Q: What does transition-state theory on PBEsol give for a single W adatom on Pd(100) (remark: the same calculation in r2SCAN+rVV10 missed its lab check on barriers; the adatom is metastable, as it's lower once it enters or rearranges the surface; the prefactor is assumed, and may be tenfold off; only a scale, as the barrier is under 3 kT)?
A: The atomic exchange rate per path, adatom with surface atom, at 25 °C is 3.1e+11 s⁻¹, the atomic exchange rate per path, adatom with surface atom, at 100 °C is 5.2e+11 s⁻¹, the atomic exchange rate per path, adatom with surface atom, at 250 °C is 9.2e+11 s⁻¹ and the atomic exchange rate per path, adatom with surface atom, at 400 °C is 1.3e+12 s⁻¹.

Q: What does LDA on rescaled PBEsol geometries give for the step along the [-12-10] direction, of the type produced by an offcut toward (0001), on the (10-11)-oriented surface of cobalt in P63/mmc, #194 (monolayer-high step on the unreconstructed (30-34) vicinal surface, 14.5 Å wide terraces with closely spaced top two planes, edge termination second lowest in PBEsol energy, with 7-fold coordinated Co as its least coordinated atom) (remark: such dipoles came out smaller than the few measured ones)?
A: The step-induced dipole moment μ per edge repeat (μ > 0 lowers the work function) is 0.122 D.

Q: What does LAK on r²SCAN geometries give for an O atom (bonded to 1 In and 3 Ga at 1.87 to 2.65 Å) in a-InGaO (In:Ga = 1:5) (pristine, quenched model 3) (remark: such values missed their lab check; a learned potential made the glass)?
A: The nuclear quadrupole coupling constant C_Q of ¹⁷O is 2.76 MHz.

Q: What does DD-PBE0 on HSE06 geometries give for an Al–B defect pair (Al_Si–B_Si) in β-silicon nitride (charge -1, spin 1/2, about Cs symmetry, nucleus: Al with 4 N at 1.82 to 1.90 Å, part of the defect, 1.9 Å from the atom with the most spin)?
A: The aluminum-27 nuclear quadrupole coupling eQV_zz/h is -5.38 MHz and the net spin within the atom's Voronoi cell is 0.000 electrons.